* 1T-NbS2 in P-3m1: HISS near-Fermi-level density of states (DOS, window half-width ≈ 0.2 eV) 0.498 states/eV per atom, mean Fermi velocity ⟨vF⟩ 5.418 10⁵ m/s
* KMgBiBr6 in P312, at 3 GPa: rSCAN calculated energy gap 3.75 eV
* Mg2Pd3Sc in #123: DFT-PBEsol lattice parameter a 3.237 Å, c-axis length 9.304 Å, calculated density 7.034 g/cm³, average nearest-neighbour interatomic distance 2.757 Å
* FeGaMnV in #131: SevenNet-0 (machine-learned potential) volume per atom 11.9 Å^3/atom
* CuInNi2Sb in #156: DFT-r2SCAN incompressibility 127 GPa
* CoPt3 in #129: DFT-PBEsol wavenumber of the lowest-lying optical phonon at the Brillouin zone centre (negative if imaginary) 44.58 cm⁻¹
* Ge5SiTi2Zr in #5: rev-vdW-DF2 (remark: doubtful: it includes the strain energy of another functional's geometry) E_f -0.40 eV atom⁻¹
* NaCl-type cadmium sulfide: DFT-HSE06 calculated energy gap 1.23 eV [experiment: CdS (wurtzite, P63mc): band gap = 2.42 eV (at Γ)]
* CoInMn2 in #216, (001) in-plane biaxial strain of -1.2%: SOGGA (remark: doubtful) near-Fermi-level density of states (DOS, window half-width ≈ 0.2 eV) 0.585 states/eV per atom, mean Fermi velocity ⟨vF⟩ 1.795 10⁵ m/s, spin polarisation of the electronic states near the Fermi level 9.04 %, maximum spin magnetic moment on a single atom 3.089 μB
* CrRh3 in #221, (001) in-plane biaxial strain of +1%: DFT-PBEsol net magnetic moment μ 0.29 μ_B/atom
* Ni3PtY4 in #139: SevenNet-l3i5 (machine-learned potential) GH 18.89 GPa, Young's modulus (Voigt–Reuss–Hill average) 52.77 GPa, elastic constant C11 111.0 GPa, elastic constant C12 79.33 GPa, elastic constant C13 64.31 GPa, elastic constant C33 127.2 GPa
* MnPt7 in #65: WC net magnetic moment μ 0.53 μ_B/atom